Calculated properties

PBEsol predicts that Y₃Sc₇ (space group #12) has a bulk modulus of 49 GPa.

optB88-vdW predicts that BaPbCl₄ (space group #123) has a bulk modulus of 39 GPa.

r2SCAN predicts that Y₅CN₄ (space group #166) has a bulk modulus of 160 GPa.

PET-MAD-S 1.6 (machine-learned potential) gives Ti4NbGe3 (space group I4/mcm) a bulk modulus of 124 GPa.

PBEsol gives Ta6W5Co (space group Immm) a bulk modulus of 258 GPa.

PBEsol predicts that HfPTe (space group #71) has a bulk modulus of 83 GPa.

PBEsol predicts that ScRh₄Ga₃ (space group #166) has a bulk modulus of 198 GPa.

PET-OMat-S (machine-learned potential) gives MgCu₂Zn₄ (space group #139) a bulk modulus of 88 GPa.

HSE06 predicts that FrYS₂ (space group #166) has a bulk modulus of 44 GPa.

PBEsol gives MgZn4S3Te2 (space group R3m) a bulk modulus of 58 GPa.

PET-OMat-S+D3(BJ) (machine-learned potential) gives Hg₂ZnSeTe₂ (space group #8) a bulk modulus of 45 GPa.

PBEsol predicts that In₂Ga₂N₃As (space group #156) has a bulk modulus of 116 GPa.